Simulation summary

At the DFT-r2SCAN level, K2CN2 [P21] shows a ΔHf of -0.57 eV/atom.
According to r2SCAN+rVV10, monoclinic SrAsBr [P2₁/m] has a ρ of 5.00 g/cm³, a decomposition energy (negative if stable) of -13 meV/atom, an atomization energy per atom of 3.86 eV/atom and an electronic DOS g(EF) of 0.03 per eV per atom.